* NaAgF4 (I4/mcm): r2SCAN meta-GGA mass per unit volume 4.37 g/cc, decomposition energy (negative if stable) -87 meV/atom, atomization energy per atom 3.12 eV per atom [observed: density = 4.23 g/cm³ (KBrF4 type, powder, X-ray density)]
* alpha-sodium aluminate: r2SCAN meta-GGA mass per unit volume 3.62 g/cc, atomization energy per atom 5.37 eV per atom [observed: density = 3.61 g/cm³ (α-NaFeO2 type, high-pressure form, synthesised at 110 kbar and 900 C)]
* Co2O3 (C2/m): r2SCAN+U mass per unit volume 5.66 g/cc, decomposition energy (negative if stable) 115 meV/atom [observed: Co2O3 (hexagonal): density = 5.18 g/cm³]
* monoclinic aluminum selenide (Al2Se3) (C2/m), spin polarization neglected: r2SCAN+rVV10 mass per unit volume 3.74 g/cc, atomization energy per atom 4.06 eV per atom [observed: Al2Se3 (defect wurtzite, P63mc): density = 3.91 g/cm³; Al2Se3 (phase not stated): cohesive energy = 3.93 eV per atom (heats of formation)]
* monoclinic ordered MgTe0.8S0.2 (P2_1): r2SCAN+rVV10 mass per unit volume 3.58 g/cc, decomposition energy (negative if stable) 24 meV/atom, atomization energy per atom 3.35 eV per atom
* monoclinic selenium monoxide (SeO) (P2_1): r2SCAN+rVV10 mass per unit volume 4.43 g/cc, decomposition energy (negative if stable) 28 meV/atom, atomization energy per atom 3.31 eV per atom
* orthorhombic phosphorus pentabromide (PBr5) (Pmmn): r2SCAN+rVV10 mass per unit volume 3.58 g/cc, atomization energy per atom 2.16 eV per atom [observed: PBr5 (Pbcm): density = 3.6 g/cm³]
* orthorhombic Cr4Sb2P3 (Pmn2_1): r2SCAN+rVV10 mass per unit volume 5.90 g/cc, decomposition energy (negative if stable) 64 meV/atom, atomization energy per atom 3.83 eV per atom, DOS at the Fermi level 0.16 per eV per atom